Formula & Space group & Functional & Total magnetic moment per atom [μ_B/atom] \\
\hline
SrNi2As2 & P4/nmm & DFT-r2SCAN & 0.0 \\
Ni8H & P-3m1 & DFT-r2SCAN & 0.0 \\
MnCuZn2 & Fm-3m & DFT-r2SCAN & 0.9 \\
CaB4O7 & Pnma & DFT-r2SCAN & 0.0 \\
Cs2CoMoCl6 & P2/c & r2SCAN+U+rVV10 & 0.0 \\
K2MnF5 & C2/m & r2SCAN+U & 0.0 \\
titanite-type CaAlTaO5 & - & DFT-PBE & 0.0 \\
Cs2LiInCl6 & R-3m & r2SCAN+rVV10 & 0.0 \\
Tl2CoI4 & I-42m & DFT-r2SCAN & 0.4 \\
Rb3GdO3 & Cmce & DFT-r2SCAN & 0.0 \\
CaThF6 & Fm-3m & PBE0 & 0.0 \\
KCoF4 & Cmc21 & DFT-r2SCAN & 0.0 \\
LuTl2 & I4/mmm & DFT-r2SCAN & 0.1 \\
CuNiO2 & C2/m & DFT-r2SCAN & 0.0 \\
SrIn2 & P63/mmc & DFT-r2SCAN & 0.0 \\
La3Ag3Bi4 & I-43d & r2SCAN+rVV10 & 0.0 \\
Co3Fe3O8 & R-3m & DFT-r2SCAN & 0.6 \\
LiFe2F6 & C2/m & DFT-PBE & 0.0 \\
BaMnF4 & Cmc21 & r2SCAN+U+rVV10 & 0.0 \\
NaYS2 & R-3m & DFT-HSE06 & 0.0 \\
PbSn2F6 & P1 & r2SCAN+rVV10 & 0.0 \\
Ag2BaGeS4 & I-42m & DFT-PBE & 0.0 \\
AuGa2 & Fm-3m & DFT-PBE & 0.0 \\
YNi3Sn2 & P6/mmm & DFT-r2SCAN & 0.0 \\